Calculated properties

| Formula | Theory | Remark | Hole barrier [eV] |
|---|---|---|---|
| amorphous Al2Mg2O5 on GaN | r²SCAN with hybrid band edges | a learned potential made the glass | 1.55 |